r2SCAN run on CaZrAsPO₈ [Cm] finished: average distance between P and its 4 nearest neighbours = 1.540 Å, average distance between As and its 4 nearest neighbours = 1.692 Å
AM05 run on K₂Al₂SeSTe₂ [C2] (remark: doubtful: it includes the strain energy of another functional's geometry) finished: ΔEf = -0.89 eV per atom
HSE03 run on ordered Sn₀.₅Ge₀.₅Se₂ [P2₁/m] finished: calculated bandgap = 0.64 eV
r2SCAN run on titanium vanadium nickel silicide (TiV₂NiSi₂) [R3̄m] finished: a-axis lattice constant = 3.727 Å, unit-cell edge length c = 23.22 Å, mass density = 4.720 g/cm³, nearest-neighbor distance averaged over all atoms = 2.409 Å, minimum nearest-neighbour distance = 2.353 Å
LDA run on sodium gold carbide (NaAuC₂) [P4/mmm] finished: mean atomic volume = 16.7 A^3/atom
HSEsol run on Pd-Sn compound Pd₃Sn [I4/mmm], (100) facet, thickness t = 8.1 Å finished: density of electronic states g(E) within roughly 0.2 eV on either side of the Fermi level = 0.334 states/eV per atom
HSE06 run on scandium gallium boride (Sc₈GaB₁₈) [C2/c], middle dopant pair finished: density of electronic states g(E) within roughly 0.4 eV on either side of the Fermi level = 0.204 states/eV per atom
HSE06 run on niobium tungsten silicide (Nb₂WSi₂) [P4/mbm] finished: density of electronic states g(E) within roughly 0.4 eV on either side of the Fermi level = 0.444 states/eV per atom
PBEsol run on Sn4Ge3 [P1], neutral Ge vacancy (site 6 of 6), 28-atom cell finished: density of electronic states g(E) within roughly 0.4 eV on either side of the Fermi level = 0.318 states/eV per atom
vdW-DF2 run on magnesium lanthanum iridium silicide (MgLaIrSi₂) [I4̄m2], (100) facet, thickness t = 8.2 Å (remark: doubtful: it includes the strain energy of another functional's geometry) finished: surface energy σ = 1.23 J/m2
PBEsol run on MgAl2TiO6 [R3], S substituting for O (site 1 of 2), 1 in 24 (remark: doubtful: the cell isn't fully relaxed) finished: ΔE_sub = 5.18 eV
MS-PBEl run on Ca-Ag-Al compound Ca₃Ag₂Al₉ [C2/m], neutral calcium interstitial, simulation box of 28 atoms finished: density of electronic states g(E) within roughly 0.4 eV on either side of the Fermi level = 0.335 states/eV per atom
HSE12s run on Hf-Mo-Pd compound Hf₄MoPd₃ [P4/mmm], (110) facet, thickness t = 6.9 Å finished: vacuum work function = 4.01 eV
r2SCAN run on francium silver fluoride (FrAgF₅) [C2/m], (100) facet, thickness t = 8.9 Å finished: nearest-neighbor distance averaged over all atoms = 2.128 Å, slab thickness between the outermost nuclei = 7.066 Å, minimum nearest-neighbour distance = 1.907 Å
r2SCAN run on Co2GaAl [Fm-3m], (110) surface, 6.0 Å film (remark: doubtful: it includes the strain energy of another functional's geometry) finished: surface energy σ = 2.11 J/m2
r2SCAN+rVV10 run on AlB₂N₂P [P3m1], substitutional carbon impurity at the phosphorus site (3-fold site), 12.5% C substitution (remark: doubtful: the k-mesh, or the interpolation on it, may be too coarse) finished: density of electronic states g(E) within roughly 0.4 eV on either side of the Fermi level = 0.081 states/eV per atom